Relaxed structures from a DFT study of these cases:
- a 2-atom Sb cluster on bare TiC(100)
- a single Sb adatom on bare TiC(100)
- a 3-atom Sb cluster on bare TiC(100)
- a 4-atom Sb cluster on bare TiC(100)
- a 5-atom Sb cluster on bare TiC(100)
- a 6-atom Sb cluster on bare TiC(100)

They can include metastable forms and reference structures, such as a clean host or a free molecule. Learned potentials proposed many of the starting structures, and made any amorphous part.

A slab (C52Sb5Ti52), relaxed in PBEsol with the first 52 atoms held:
109
Lattice="11.0156 0 0 0 11.0156 0 0 0 25" pbc="T T F"
C 0 0 2
Ti 2.118 0.424 2
C 4.237 0.847 2
Ti 6.355 1.271 2
C 8.474 1.695 2
Ti 10.592 2.118 2
C 1.695 2.542 2
Ti 3.813 2.966 2
C 5.932 3.389 2
Ti 8.05 3.813 2
C 10.168 4.237 2
Ti 1.271 4.66 2
C 3.389 5.084 2
Ti 5.508 5.508 2
C 7.626 5.932 2
Ti 9.745 6.355 2
C 0.847 6.779 2
Ti 2.966 7.202 2
C 5.084 7.626 2
Ti 7.202 8.05 2
C 9.321 8.474 2
Ti 0.424 8.897 2
C 2.542 9.321 2
Ti 4.66 9.745 2
C 6.779 10.168 2
Ti 8.897 10.592 2
Ti 0 0 4.16
C 2.118 0.424 4.16
Ti 4.237 0.847 4.16
C 6.355 1.271 4.16
Ti 8.474 1.695 4.16
C 10.592 2.118 4.16
Ti 1.695 2.542 4.16
C 3.813 2.966 4.16
Ti 5.932 3.389 4.16
C 8.05 3.813 4.16
Ti 10.168 4.237 4.16
C 1.271 4.66 4.16
Ti 3.389 5.084 4.16
C 5.508 5.508 4.16
Ti 7.626 5.932 4.16
C 9.745 6.355 4.16
Ti 0.847 6.779 4.16
C 2.966 7.202 4.16
Ti 5.084 7.626 4.16
C 7.202 8.05 4.16
Ti 9.321 8.474 4.16
C 0.424 8.897 4.16
Ti 2.542 9.321 4.16
C 4.66 9.745 4.16
Ti 6.779 10.168 4.16
C 8.897 10.592 4.16
C 0.005 0 6.305
Ti 2.119 0.418 6.276
C 4.238 0.846 6.31
Ti 6.364 1.269 6.263
C 8.475 1.693 6.288
Ti 10.584 2.118 6.271
C 1.692 2.541 6.324
Ti 3.819 2.967 6.293
C 5.932 3.388 6.3
Ti 8.052 3.814 6.264
C 10.165 4.236 6.308
Ti 1.261 4.668 6.283
C 3.386 5.086 6.31
Ti 5.512 5.504 6.264
C 7.622 5.93 6.3
Ti 9.743 6.354 6.289
C 0.843 6.777 6.303
Ti 2.965 7.203 6.263
C 5.085 7.627 6.297
Ti 7.203 8.052 6.268
C 9.321 8.475 6.3
Ti 0.419 8.897 6.268
C 2.542 9.323 6.307
Ti 4.664 9.744 6.284
C 6.784 10.169 6.299
Ti 8.895 10.592 6.259
Ti 8.471 1.69 8.342
Ti 5.093 7.595 8.347
Ti 4.303 0.851 8.379
C 6.391 1.274 8.444
Ti 1.655 2.541 8.371
C 3.819 2.971 8.417
Ti 5.976 3.383 8.357
Ti 10.124 4.198 8.384
C 1.26 4.664 8.445
Ti 3.411 5.13 8.361
Ti 7.591 5.93 8.357
C 9.731 6.358 8.395
Ti 0.86 6.821 8.374
C 2.967 7.202 8.448
Ti 9.308 8.505 8.356
Ti 2.526 9.274 8.365
C 4.674 9.739 8.406
Ti 6.817 10.177 8.357
Ti 10.976 11.008 8.353
C 2.117 0.422 8.474
C 10.564 2.102 8.462
C 8.035 3.791 8.455
C 5.515 5.526 8.457
C 7.201 8.051 8.469
C 0.426 8.903 8.465
C 8.899 10.588 8.451
Sb 3.889 2.995 10.548
Sb 9.734 6.384 10.52
Sb 4.667 9.686 10.543
Sb 2.26 0.369 10.612
Sb 1.184 4.749 10.592

A slab (C52Sb5Ti52), relaxed in RPBE with the first 52 atoms held:
109
Lattice="11.0156 0 0 0 11.0156 0 0 0 25" pbc="T T F"
C 0 0 2
Ti 2.118 0.424 2
C 4.237 0.847 2
Ti 6.355 1.271 2
C 8.474 1.695 2
Ti 10.592 2.118 2
C 1.695 2.542 2
Ti 3.813 2.966 2
C 5.932 3.389 2
Ti 8.05 3.813 2
C 10.168 4.237 2
Ti 1.271 4.66 2
C 3.389 5.084 2
Ti 5.508 5.508 2
C 7.626 5.932 2
Ti 9.745 6.355 2
C 0.847 6.779 2
Ti 2.966 7.202 2
C 5.084 7.626 2
Ti 7.202 8.05 2
C 9.321 8.474 2
Ti 0.424 8.897 2
C 2.542 9.321 2
Ti 4.66 9.745 2
C 6.779 10.168 2
Ti 8.897 10.592 2
Ti 0 0 4.16
C 2.118 0.424 4.16
Ti 4.237 0.847 4.16
C 6.355 1.271 4.16
Ti 8.474 1.695 4.16
C 10.592 2.118 4.16
Ti 1.695 2.542 4.16
C 3.813 2.966 4.16
Ti 5.932 3.389 4.16
C 8.05 3.813 4.16
Ti 10.168 4.237 4.16
C 1.271 4.66 4.16
Ti 3.389 5.084 4.16
C 5.508 5.508 4.16
Ti 7.626 5.932 4.16
C 9.745 6.355 4.16
Ti 0.847 6.779 4.16
C 2.966 7.202 4.16
Ti 5.084 7.626 4.16
C 7.202 8.05 4.16
Ti 9.321 8.474 4.16
C 0.424 8.897 4.16
Ti 2.542 9.321 4.16
C 4.66 9.745 4.16
Ti 6.779 10.168 4.16
C 8.897 10.592 4.16
Ti 2.112 0.436 6.342
Ti 6.362 1.274 6.321
C 8.475 1.694 6.35
Ti 10.587 2.121 6.32
C 1.696 2.543 6.339
Ti 3.815 2.976 6.308
C 5.934 3.393 6.335
Ti 8.048 3.817 6.308
C 10.165 4.237 6.333
Ti 1.268 4.659 6.297
C 3.391 5.081 6.332
Ti 5.513 5.501 6.306
C 7.624 5.928 6.337
Ti 9.741 6.353 6.317
C 0.843 6.777 6.339
Ti 2.965 7.194 6.314
Ti 7.202 8.046 6.326
Ti 0.422 8.89 6.345
Ti 4.66 9.743 6.319
C 11.014 -0.001 6.401
C 4.239 0.844 6.361
C 5.085 7.625 6.355
C 9.327 8.477 6.389
C 2.539 9.322 6.361
C 6.776 10.163 6.378
Ti 8.903 10.597 6.359
Ti 4.275 0.906 8.442
Ti 1.691 2.605 8.431
Ti 5.934 3.401 8.438
Ti 10.159 4.239 8.431
Ti 3.395 5.08 8.429
Ti 7.623 5.918 8.436
Ti 0.841 6.704 8.428
Ti 5.09 7.564 8.443
Ti 2.552 9.282 8.441
Ti 11.01 0.057 8.54
Ti 8.466 1.756 8.463
C 1.268 4.659 8.541
C 2.976 7.153 8.545
Ti 9.295 8.419 8.5
Ti 6.774 10.149 8.469
C 2.118 0.445 8.609
C 6.354 1.299 8.563
C 10.594 2.155 8.567
C 3.837 2.986 8.556
C 8.049 3.823 8.56
C 5.509 5.503 8.56
C 9.726 6.329 8.552
C 7.203 8.018 8.566
C 4.646 9.739 8.626
C 8.889 10.583 8.604
C 0.444 8.886 8.678
Sb 8.515 0.021 10.758
Sb 2.191 1.045 10.782
Sb 1.102 8.31 10.754
Sb 4.343 9.781 10.785
Sb 0.015 10.618 12.112

A slab (C52Sb5Ti52), relaxed in PBEsol with the first 52 atoms held:
109
Lattice="11.0156 0 0 0 11.0156 0 0 0 25" pbc="T T F"
C 0 0 2
Ti 2.118 0.424 2
C 4.237 0.847 2
Ti 6.355 1.271 2
C 8.474 1.695 2
Ti 10.592 2.118 2
C 1.695 2.542 2
Ti 3.813 2.966 2
C 5.932 3.389 2
Ti 8.05 3.813 2
C 10.168 4.237 2
Ti 1.271 4.66 2
C 3.389 5.084 2
Ti 5.508 5.508 2
C 7.626 5.932 2
Ti 9.745 6.355 2
C 0.847 6.779 2
Ti 2.966 7.202 2
C 5.084 7.626 2
Ti 7.202 8.05 2
C 9.321 8.474 2
Ti 0.424 8.897 2
C 2.542 9.321 2
Ti 4.66 9.745 2
C 6.779 10.168 2
Ti 8.897 10.592 2
Ti 0 0 4.16
C 2.118 0.424 4.16
Ti 4.237 0.847 4.16
C 6.355 1.271 4.16
Ti 8.474 1.695 4.16
C 10.592 2.118 4.16
Ti 1.695 2.542 4.16
C 3.813 2.966 4.16
Ti 5.932 3.389 4.16
C 8.05 3.813 4.16
Ti 10.168 4.237 4.16
C 1.271 4.66 4.16
Ti 3.389 5.084 4.16
C 5.508 5.508 4.16
Ti 7.626 5.932 4.16
C 9.745 6.355 4.16
Ti 0.847 6.779 4.16
C 2.966 7.202 4.16
Ti 5.084 7.626 4.16
C 7.202 8.05 4.16
Ti 9.321 8.474 4.16
C 0.424 8.897 4.16
Ti 2.542 9.321 4.16
C 4.66 9.745 4.16
Ti 6.779 10.168 4.16
C 8.897 10.592 4.16
C 11.014 0.002 6.34
Ti 2.113 0.438 6.291
C 4.24 0.847 6.305
Ti 6.362 1.275 6.273
C 8.475 1.696 6.296
Ti 10.587 2.123 6.272
C 1.695 2.545 6.287
Ti 3.816 2.978 6.264
C 5.934 3.394 6.285
Ti 8.047 3.818 6.263
C 10.165 4.236 6.284
Ti 1.268 4.659 6.253
C 3.39 5.081 6.284
Ti 5.512 5.501 6.263
C 7.624 5.928 6.287
Ti 9.741 6.351 6.27
C 0.842 6.775 6.286
Ti 2.965 7.192 6.267
C 5.085 7.623 6.303
Ti 7.202 8.044 6.278
C 9.326 8.475 6.33
Ti 0.421 8.888 6.298
C 2.539 9.321 6.297
Ti 4.662 9.743 6.273
C 6.777 10.163 6.319
Ti 8.903 10.597 6.306
Ti 4.275 0.905 8.347
Ti 1.691 2.606 8.337
Ti 5.934 3.401 8.346
Ti 10.159 4.238 8.341
Ti 3.395 5.081 8.341
Ti 7.622 5.919 8.345
Ti 0.841 6.703 8.335
Ti 2.554 9.286 8.332
Ti 11.012 0.054 8.433
Ti 8.466 1.756 8.362
C 1.268 4.659 8.438
C 9.726 6.328 8.448
C 2.975 7.153 8.446
Ti 5.088 7.566 8.351
Ti 9.296 8.42 8.4
Ti 6.772 10.149 8.369
C 2.118 0.441 8.472
C 6.355 1.301 8.461
C 10.594 2.155 8.465
C 3.837 2.987 8.454
C 8.049 3.822 8.453
C 5.509 5.503 8.454
C 7.202 8.017 8.461
C 0.444 8.888 8.535
C 4.647 9.741 8.483
C 8.892 10.58 8.468
Sb 2.189 1.017 10.598
Sb 1.098 8.335 10.573
Sb 4.343 9.789 10.602
Sb 8.532 11.004 10.575
Sb 0.018 10.629 11.863

A slab (C52Sb6Ti52), relaxed in r2SCAN+rVV10 with the first 52 atoms held:
110
Lattice="11.0156 0 0 0 11.0156 0 0 0 25" pbc="T T F"
C 0 0 2
Ti 2.118 0.424 2
C 4.237 0.847 2
Ti 6.355 1.271 2
C 8.474 1.695 2
Ti 10.592 2.118 2
C 1.695 2.542 2
Ti 3.813 2.966 2
C 5.932 3.389 2
Ti 8.05 3.813 2
C 10.168 4.237 2
Ti 1.271 4.66 2
C 3.389 5.084 2
Ti 5.508 5.508 2
C 7.626 5.932 2
Ti 9.745 6.355 2
C 0.847 6.779 2
Ti 2.966 7.202 2
C 5.084 7.626 2
Ti 7.202 8.05 2
C 9.321 8.474 2
Ti 0.424 8.897 2
C 2.542 9.321 2
Ti 4.66 9.745 2
C 6.779 10.168 2
Ti 8.897 10.592 2
Ti 0 0 4.16
C 2.118 0.424 4.16
Ti 4.237 0.847 4.16
C 6.355 1.271 4.16
Ti 8.474 1.695 4.16
C 10.592 2.118 4.16
Ti 1.695 2.542 4.16
C 3.813 2.966 4.16
Ti 5.932 3.389 4.16
C 8.05 3.813 4.16
Ti 10.168 4.237 4.16
C 1.271 4.66 4.16
Ti 3.389 5.084 4.16
C 5.508 5.508 4.16
Ti 7.626 5.932 4.16
C 9.745 6.355 4.16
Ti 0.847 6.779 4.16
C 2.966 7.202 4.16
Ti 5.084 7.626 4.16
C 7.202 8.05 4.16
Ti 9.321 8.474 4.16
C 0.424 8.897 4.16
Ti 2.542 9.321 4.16
C 4.66 9.745 4.16
Ti 6.779 10.168 4.16
C 8.897 10.592 4.16
Ti 2.112 0.42 6.277
C 4.237 0.847 6.326
Ti 6.349 1.268 6.302
C 8.473 1.696 6.335
Ti 10.593 2.119 6.273
C 1.696 2.539 6.323
Ti 3.812 2.955 6.309
Ti 8.053 3.818 6.305
C 10.168 4.236 6.319
Ti 1.269 4.659 6.28
Ti 5.516 5.513 6.315
C 7.625 5.933 6.327
Ti 9.75 6.359 6.276
C 0.845 6.78 6.327
Ti 2.959 7.209 6.306
C 5.085 7.625 6.34
Ti 7.204 8.052 6.274
C 9.323 8.479 6.318
Ti 0.425 8.896 6.298
C 2.539 9.314 6.324
Ti 4.659 9.745 6.28
C 6.778 10.173 6.322
Ti 8.9 10.588 6.278
C 0.003 11.014 6.32
C 5.931 3.39 6.36
C 3.389 5.083 6.359
Ti 11.013 0.028 8.385
Ti 4.19 0.787 8.398
Ti 8.526 1.657 8.38
Ti 1.651 2.519 8.388
Ti 10.2 4.244 8.383
Ti 3.336 5.077 8.409
Ti 7.682 5.993 8.393
Ti 0.804 6.742 8.411
Ti 5.117 7.681 8.41
Ti 9.295 8.478 8.381
Ti 2.556 9.358 8.407
Ti 6.791 10.142 8.384
C 2.117 0.414 8.471
C 6.362 1.266 8.509
C 10.601 2.103 8.491
C 3.798 2.963 8.502
Ti 5.938 3.39 8.466
C 8.067 3.807 8.488
C 1.243 4.641 8.494
C 5.513 5.515 8.528
C 9.742 6.357 8.476
C 2.962 7.205 8.489
C 7.222 8.082 8.48
C 0.415 8.902 8.456
C 4.663 9.747 8.479
C 8.9 10.597 8.501
Sb 8.174 3.951 10.637
Sb 2.844 7.275 10.636
Sb 0.431 8.882 10.599
Sb 6.21 1.193 10.656
Sb 3.737 2.743 10.651
Sb 5.766 5.617 10.675

A slab (C52Sb6Ti52), relaxed in r2SCAN+rVV10 with the first 52 atoms held:
110
Lattice="11.0156 0 0 0 11.0156 0 0 0 25" pbc="T T F"
C 0 0 2
Ti 2.118 0.424 2
C 4.237 0.847 2
Ti 6.355 1.271 2
C 8.474 1.695 2
Ti 10.592 2.118 2
C 1.695 2.542 2
Ti 3.813 2.966 2
C 5.932 3.389 2
Ti 8.05 3.813 2
C 10.168 4.237 2
Ti 1.271 4.66 2
C 3.389 5.084 2
Ti 5.508 5.508 2
C 7.626 5.932 2
Ti 9.745 6.355 2
C 0.847 6.779 2
Ti 2.966 7.202 2
C 5.084 7.626 2
Ti 7.202 8.05 2
C 9.321 8.474 2
Ti 0.424 8.897 2
C 2.542 9.321 2
Ti 4.66 9.745 2
C 6.779 10.168 2
Ti 8.897 10.592 2
Ti 0 0 4.16
C 2.118 0.424 4.16
Ti 4.237 0.847 4.16
C 6.355 1.271 4.16
Ti 8.474 1.695 4.16
C 10.592 2.118 4.16
Ti 1.695 2.542 4.16
C 3.813 2.966 4.16
Ti 5.932 3.389 4.16
C 8.05 3.813 4.16
Ti 10.168 4.237 4.16
C 1.271 4.66 4.16
Ti 3.389 5.084 4.16
C 5.508 5.508 4.16
Ti 7.626 5.932 4.16
C 9.745 6.355 4.16
Ti 0.847 6.779 4.16
C 2.966 7.202 4.16
Ti 5.084 7.626 4.16
C 7.202 8.05 4.16
Ti 9.321 8.474 4.16
C 0.424 8.897 4.16
Ti 2.542 9.321 4.16
C 4.66 9.745 4.16
Ti 6.779 10.168 4.16
C 8.897 10.592 4.16
Ti 2.128 0.423 6.31
C 4.236 0.849 6.325
Ti 6.354 1.27 6.282
C 8.475 1.695 6.34
Ti 10.587 2.127 6.316
Ti 3.816 2.959 6.301
C 5.926 3.388 6.322
Ti 8.049 3.814 6.275
C 10.167 4.234 6.327
Ti 1.267 4.663 6.304
C 3.387 5.083 6.335
Ti 5.512 5.511 6.279
C 7.621 5.933 6.319
Ti 9.741 6.361 6.277
C 0.849 6.778 6.319
Ti 2.965 7.204 6.272
C 5.086 7.629 6.32
Ti 7.204 8.051 6.298
C 9.32 8.472 6.327
Ti 0.425 8.895 6.281
C 2.545 9.322 6.322
Ti 4.663 9.738 6.28
C 6.786 10.164 6.324
Ti 8.89 10.585 6.307
C 0.002 -0.001 6.359
C 1.695 2.542 6.36
Ti 4.296 0.801 8.399
Ti 8.419 1.725 8.41
Ti 5.957 3.403 8.384
Ti 10.108 4.292 8.394
Ti 3.427 5.136 8.38
Ti 7.622 5.905 8.382
Ti 0.841 6.809 8.383
Ti 5.056 7.623 8.385
Ti 9.358 8.429 8.412
Ti 2.563 9.279 8.389
Ti 6.741 10.181 8.408
Ti 0.006 10.964 8.41
C 2.12 0.408 8.502
C 6.353 1.274 8.481
C 10.585 2.123 8.529
Ti 1.693 2.549 8.471
C 3.818 2.974 8.514
C 8.017 3.834 8.483
C 1.276 4.679 8.491
C 5.503 5.511 8.501
C 9.744 6.353 8.476
C 2.982 7.212 8.494
C 7.197 8.041 8.459
C 0.443 8.869 8.496
C 4.669 9.743 8.471
C 8.894 10.588 8.489
Sb 1.125 4.774 10.642
Sb 7.221 8.058 10.602
Sb 8.825 10.47 10.636
Sb 2.348 0.343 10.654
Sb 10.47 2.38 10.676
Sb 3.885 2.811 10.661

A slab (C52Sb6Ti52), relaxed in r2SCAN+rVV10 with the first 52 atoms held:
110
Lattice="11.0156 0 0 0 11.0156 0 0 0 25" pbc="T T F"
C 0 0 2
Ti 2.118 0.424 2
C 4.237 0.847 2
Ti 6.355 1.271 2
C 8.474 1.695 2
Ti 10.592 2.118 2
C 1.695 2.542 2
Ti 3.813 2.966 2
C 5.932 3.389 2
Ti 8.05 3.813 2
C 10.168 4.237 2
Ti 1.271 4.66 2
C 3.389 5.084 2
Ti 5.508 5.508 2
C 7.626 5.932 2
Ti 9.745 6.355 2
C 0.847 6.779 2
Ti 2.966 7.202 2
C 5.084 7.626 2
Ti 7.202 8.05 2
C 9.321 8.474 2
Ti 0.424 8.897 2
C 2.542 9.321 2
Ti 4.66 9.745 2
C 6.779 10.168 2
Ti 8.897 10.592 2
Ti 0 0 4.16
C 2.118 0.424 4.16
Ti 4.237 0.847 4.16
C 6.355 1.271 4.16
Ti 8.474 1.695 4.16
C 10.592 2.118 4.16
Ti 1.695 2.542 4.16
C 3.813 2.966 4.16
Ti 5.932 3.389 4.16
C 8.05 3.813 4.16
Ti 10.168 4.237 4.16
C 1.271 4.66 4.16
Ti 3.389 5.084 4.16
C 5.508 5.508 4.16
Ti 7.626 5.932 4.16
C 9.745 6.355 4.16
Ti 0.847 6.779 4.16
C 2.966 7.202 4.16
Ti 5.084 7.626 4.16
C 7.202 8.05 4.16
Ti 9.321 8.474 4.16
C 0.424 8.897 4.16
Ti 2.542 9.321 4.16
C 4.66 9.745 4.16
Ti 6.779 10.168 4.16
C 8.897 10.592 4.16
Ti 2.121 0.416 6.291
C 4.238 0.853 6.332
Ti 6.353 1.277 6.309
C 8.475 1.696 6.317
Ti 10.586 2.121 6.28
C 1.697 2.544 6.337
Ti 3.819 2.959 6.301
C 5.932 3.389 6.323
Ti 8.046 3.812 6.275
C 10.166 4.238 6.305
Ti 1.253 4.662 6.32
C 3.387 5.088 6.336
Ti 5.513 5.516 6.284
C 7.625 5.938 6.301
Ti 9.742 6.359 6.288
Ti 2.968 7.2 6.32
C 5.084 7.633 6.312
Ti 7.209 8.053 6.273
C 9.323 8.474 6.316
Ti 0.419 8.887 6.327
Ti 4.662 9.745 6.291
C 6.781 10.173 6.321
Ti 8.9 10.589 6.288
C 0.002 11.011 6.32
C 0.849 6.776 6.364
C 2.54 9.312 6.351
Ti 11.01 0.036 8.382
Ti 4.221 0.806 8.425
Ti 8.504 1.695 8.394
Ti 1.669 2.496 8.399
Ti 5.981 3.439 8.408
Ti 10.091 4.239 8.383
Ti 3.434 5.079 8.395
Ti 7.626 5.942 8.372
Ti 5.145 7.662 8.381
Ti 9.277 8.465 8.413
Ti 2.568 9.347 8.438
Ti 6.795 10.15 8.391
C 2.12 0.414 8.483
C 6.366 1.272 8.453
C 10.581 2.095 8.479
C 3.807 2.973 8.512
C 8.052 3.839 8.467
C 1.26 4.644 8.537
C 5.553 5.522 8.472
C 9.709 6.355 8.482
Ti 0.79 6.756 8.485
C 7.205 8.065 8.475
C 0.431 8.895 8.505
C 4.662 9.75 8.476
C 8.892 10.603 8.483
C 2.976 7.183 8.573
Sb 6.323 1.348 10.594
Sb 3.682 6.819 10.643
Sb 10.984 9.068 10.641
Sb 3.905 3.066 10.667
Sb 0.64 4.336 10.655
Sb 1.143 6.834 11.918

A slab (C52Sb6Ti52), relaxed in r2SCAN+rVV10 with the first 52 atoms held:
110
Lattice="11.0156 0 0 0 11.0156 0 0 0 25" pbc="T T F"
C 0 0 2
Ti 2.118 0.424 2
C 4.237 0.847 2
Ti 6.355 1.271 2
C 8.474 1.695 2
Ti 10.592 2.118 2
C 1.695 2.542 2
Ti 3.813 2.966 2
C 5.932 3.389 2
Ti 8.05 3.813 2
C 10.168 4.237 2
Ti 1.271 4.66 2
C 3.389 5.084 2
Ti 5.508 5.508 2
C 7.626 5.932 2
Ti 9.745 6.355 2
C 0.847 6.779 2
Ti 2.966 7.202 2
C 5.084 7.626 2
Ti 7.202 8.05 2
C 9.321 8.474 2
Ti 0.424 8.897 2
C 2.542 9.321 2
Ti 4.66 9.745 2
C 6.779 10.168 2
Ti 8.897 10.592 2
Ti 0 0 4.16
C 2.118 0.424 4.16
Ti 4.237 0.847 4.16
C 6.355 1.271 4.16
Ti 8.474 1.695 4.16
C 10.592 2.118 4.16
Ti 1.695 2.542 4.16
C 3.813 2.966 4.16
Ti 5.932 3.389 4.16
C 8.05 3.813 4.16
Ti 10.168 4.237 4.16
C 1.271 4.66 4.16
Ti 3.389 5.084 4.16
C 5.508 5.508 4.16
Ti 7.626 5.932 4.16
C 9.745 6.355 4.16
Ti 0.847 6.779 4.16
C 2.966 7.202 4.16
Ti 5.084 7.626 4.16
C 7.202 8.05 4.16
Ti 9.321 8.474 4.16
C 0.424 8.897 4.16
Ti 2.542 9.321 4.16
C 4.66 9.745 4.16
Ti 6.779 10.168 4.16
C 8.897 10.592 4.16
Ti 2.124 0.426 6.303
C 4.227 0.85 6.327
Ti 6.353 1.269 6.281
C 8.473 1.693 6.337
Ti 10.589 2.132 6.322
Ti 3.807 2.965 6.298
C 5.925 3.391 6.318
Ti 8.054 3.82 6.276
C 10.169 4.236 6.307
Ti 1.272 4.664 6.289
C 3.391 5.08 6.327
Ti 5.505 5.509 6.286
C 7.628 5.931 6.321
Ti 9.745 6.362 6.277
C 0.852 6.779 6.307
Ti 2.966 7.198 6.27
C 5.086 7.628 6.323
Ti 7.207 8.053 6.309
C 9.322 8.475 6.329
Ti 0.427 8.89 6.287
C 2.543 9.319 6.319
Ti 4.663 9.737 6.283
C 6.783 10.166 6.328
Ti 8.891 10.581 6.309
C 0.005 0 6.368
C 1.694 2.539 6.368
Ti 4.28 0.811 8.391
Ti 8.42 1.714 8.39
Ti 5.967 3.41 8.371
Ti 10.17 4.312 8.382
Ti 3.39 5.126 8.39
Ti 7.631 5.901 8.39
Ti 0.858 6.774 8.378
Ti 5.06 7.614 8.394
C 7.202 8.035 8.447
Ti 9.365 8.426 8.423
Ti 2.555 9.26 8.371
Ti 6.739 10.184 8.421
Ti 0.012 10.965 8.422
C 6.344 1.272 8.484
C 10.576 2.127 8.549
Ti 1.669 2.602 8.468
C 3.805 2.979 8.55
C 8.028 3.824 8.482
C 1.279 4.691 8.49
C 5.509 5.509 8.486
C 9.769 6.353 8.476
C 2.974 7.195 8.484
C 0.442 8.866 8.489
C 4.66 9.741 8.478
C 8.9 10.591 8.501
C 2.113 0.417 8.584
Sb 10.15 2.731 10.637
Sb 7.212 8.053 10.587
Sb 2.572 0.032 10.698
Sb 4.129 2.73 10.674
Sb 8.837 10.499 10.657
Sb 1.581 2.359 11.999

A slab (C52Sb6Ti52), relaxed in RPBE with the first 52 atoms held:
110
Lattice="11.0156 0 0 0 11.0156 0 0 0 25" pbc="T T F"
C 0 0 2
Ti 2.118 0.424 2
C 4.237 0.847 2
Ti 6.355 1.271 2
C 8.474 1.695 2
Ti 10.592 2.118 2
C 1.695 2.542 2
Ti 3.813 2.966 2
C 5.932 3.389 2
Ti 8.05 3.813 2
C 10.168 4.237 2
Ti 1.271 4.66 2
C 3.389 5.084 2
Ti 5.508 5.508 2
C 7.626 5.932 2
Ti 9.745 6.355 2
C 0.847 6.779 2
Ti 2.966 7.202 2
C 5.084 7.626 2
Ti 7.202 8.05 2
C 9.321 8.474 2
Ti 0.424 8.897 2
C 2.542 9.321 2
Ti 4.66 9.745 2
C 6.779 10.168 2
Ti 8.897 10.592 2
Ti 0 0 4.16
C 2.118 0.424 4.16
Ti 4.237 0.847 4.16
C 6.355 1.271 4.16
Ti 8.474 1.695 4.16
C 10.592 2.118 4.16
Ti 1.695 2.542 4.16
C 3.813 2.966 4.16
Ti 5.932 3.389 4.16
C 8.05 3.813 4.16
Ti 10.168 4.237 4.16
C 1.271 4.66 4.16
Ti 3.389 5.084 4.16
C 5.508 5.508 4.16
Ti 7.626 5.932 4.16
C 9.745 6.355 4.16
Ti 0.847 6.779 4.16
C 2.966 7.202 4.16
Ti 5.084 7.626 4.16
C 7.202 8.05 4.16
Ti 9.321 8.474 4.16
C 0.424 8.897 4.16
Ti 2.542 9.321 4.16
C 4.66 9.745 4.16
Ti 6.779 10.168 4.16
C 8.897 10.592 4.16
Ti 2.127 0.422 6.338
Ti 6.354 1.27 6.31
Ti 10.587 2.125 6.343
Ti 3.816 2.96 6.327
Ti 8.05 3.814 6.302
Ti 1.268 4.663 6.332
Ti 5.511 5.51 6.305
C 7.622 5.934 6.346
Ti 9.741 6.36 6.304
C 0.848 6.778 6.347
Ti 2.965 7.202 6.298
C 5.086 7.629 6.347
Ti 7.204 8.051 6.325
Ti 0.425 8.897 6.308
C 2.544 9.322 6.349
Ti 4.663 9.74 6.306
Ti 8.892 10.586 6.334
C 0.001 0 6.39
C 4.236 0.849 6.357
C 8.475 1.695 6.369
C 1.695 2.542 6.393
C 5.926 3.387 6.35
C 10.167 4.235 6.359
C 3.387 5.082 6.363
C 9.319 8.472 6.358
C 6.785 10.165 6.355
Ti 5.957 3.402 8.436
Ti 3.425 5.134 8.435
Ti 7.624 5.906 8.433
Ti 0.841 6.809 8.435
Ti 5.056 7.622 8.436
Ti 2.563 9.279 8.44
Ti 4.29 0.804 8.458
Ti 8.421 1.725 8.467
Ti 1.694 2.548 8.532
Ti 10.113 4.288 8.45
C 9.744 6.353 8.548
C 7.197 8.041 8.527
Ti 9.356 8.432 8.469
C 4.668 9.74 8.544
Ti 6.742 10.18 8.464
Ti 0.007 10.967 8.47
C 2.122 0.407 8.575
C 6.352 1.274 8.553
C 10.585 2.124 8.604
C 3.82 2.974 8.588
C 8.019 3.834 8.554
C 1.277 4.679 8.562
C 5.505 5.511 8.57
C 2.981 7.212 8.56
C 0.442 8.869 8.568
C 8.892 10.588 8.562
Sb 1.146 4.801 10.746
Sb 7.209 8.041 10.705
Sb 8.831 10.478 10.744
Sb 2.331 0.322 10.761
Sb 10.461 2.367 10.785
Sb 3.885 2.832 10.77
